Calculations on hydrogen interstitial close to the amorphous Y2O3/amorphous SiO2 interface (d = 3.9 Å from interface 1 into a-SiO2, bonding: 1 O (q = +1), 1 Si (q = -1)) with HISS (remark: one site in one model; shallow levels aren't counted; its depth differs with its charge) yield a stable charge state at the VBM of amorphous Y2O3 of 1 e and a stable charge state at the CBM of amorphous Y2O3 of -1 e.